Calculated properties

| formula | space group | theory | remark | net magnetization [Bohr magnetons per atom] |
|---|---|---|---|---|
| tetragonal WPd4Pt4 intermetallic | #139 | DFT-r2SCAN | - | 0.00 |
| rhombohedral sodium vanadium oxide (NaVO3) | #161 | DFT-r2SCAN | - | 0.00 |
| tetragonal silver mercury bromide (Ag2HgBr4) | #82 | DFT-r2SCAN | - | 0.00 |
| monoclinic TmAgGe2S4 | #8 | r2SCAN+rVV10 | 4f moments left out | 0.00 |